First-principles data

Crystal	Symmetry	Case	Method	Cl off-centering distance d_off [Å]
zinc-blende InP	F-43m	Cl on P's site, neutral, Cl relaxed off the site, like an interstitial beside a vacancy	r2SCAN	1.09